- In diffusion along the Σ5 (310)[001] symmetric tilt grain boundary in fcc Rh: DFT (PBEsol) (remark: the same calculation in r2SCAN missed its lab check; may depend on the cell's width) migration barrier of the In interstitial or interstitialcy (along [001]) 1.07 eV, migration barrier of the In interstitial or interstitialcy (along [1-30]) 1.35 eV